Simulation summary

| formula | space group | case | method | remark | result |
|---|---|---|---|---|---|
| LaAu2GaSn | P4/nmm, tetragonal | (100) facet, 4.5 Å thick film | LDA | - | D(E) averaged from about 0.2 eV below to about 0.2 eV above E_F 0.713 states/eV per atom |
| Ti3TaGa2C2 | P3m1, trigonal | - | MS-B86bl | - | D(E) averaged from about 0.2 eV below to about 0.2 eV above E_F 0.365 states/eV per atom |
| Hf2TaRu | P4/mmm, tetragonal | - | HSE06 | - | D(E) averaged from about 0.2 eV below to about 0.2 eV above E_F 0.718 states/eV per atom; mean Fermi speed 5.013 10⁵ m/s |
| Hf2RhAu3 | P4mm | (110) surface, 4.9 Å film | HSE06 | doubtful | D(E) averaged from about 0.2 eV below to about 0.2 eV above E_F 0.447 states/eV per atom |
| Mg3RhCu2 | P4/mmm, tetragonal | (110) facet, 4.4 Å thick film | PBEsol | - | D(E) averaged from about 0.2 eV below to about 0.2 eV above E_F 0.586 states/eV per atom |
| Ba2InTe4 | P21/m, monoclinic | (001) facet, 9.3 Å thick film | HSE06 | - | D(E) averaged from about 0.2 eV below to about 0.2 eV above E_F 0.062 states/eV per atom |
| B2 GdAl | Pm-3m, cubic | (110) facet, 7.6 Å thick film | r²SCAN+SOC | - | D(E) averaged from about 0.2 eV below to about 0.2 eV above E_F 0.541 states/eV per atom; largest local spin magnetic moment μ_spin 7.022 μ_B; maximum magnitude of the site-projected orbital moment 0.029 μ_B |
| Sc3ZnN | Cmcm | - | PBEsol | - | D(E) averaged from about 0.2 eV below to about 0.2 eV above E_F 0.961 states/eV per atom; Voigt–Reuss–Hill shear modulus 54.59 GPa; E_Hill 137.9 GPa; Poisson's ratio (Voigt–Reuss–Hill average) 0.263; aggregate compressional wave velocity V_P 6.277 km s⁻¹; transverse wave speed c_T in a polycrystalline solid 3.560 km s⁻¹ |
| Nb2GaC | R-3m, rhombohedral | - | rev-vdW-DF2 | - | D(E) averaged from about 0.2 eV below to about 0.2 eV above E_F 0.444 states/eV per atom; mean Fermi speed 4.849 10⁵ m/s |
| BaPdZnSb2 | P4/nmm, tetragonal | - | HSE03+SOC | - | D(E) averaged from about 0.2 eV below to about 0.2 eV above E_F 0.267 states/eV per atom |
| CaNiPN | P4/nmm | - | HSE06 | - | D(E) averaged from about 0.2 eV below to about 0.2 eV above E_F 0.291 states/eV per atom |
| HfMoN | P4/nmm | (110) surface, 9.0 Å film | optB88-vdW | - | D(E) averaged from about 0.2 eV below to about 0.2 eV above E_F 0.358 states/eV per atom |
| WAl | - | (001) slab, ca. 11 Å thick, outermost aluminum exchanged for gallium | LDA | doubtful | D(E) averaged from about 0.2 eV below to about 0.2 eV above E_F 0.548 states/eV per atom |
| Ta2BSe2 | R-3m | - | LDA (VWN) | - | D(E) averaged from about 0.2 eV below to about 0.2 eV above E_F 0.353 states/eV per atom |
| Ca3Pt4Ga2 | C2/m, monoclinic | (110) facet, 7.8 Å thick film | PBEsol | doubtful | D(E) averaged from about 0.2 eV below to about 0.2 eV above E_F 0.459 states/eV per atom |
| Y2NiGe | P21/m | - | r²SCAN+rVV10 | - | D(E) averaged from about 0.2 eV below to about 0.2 eV above E_F 0.343 states/eV per atom |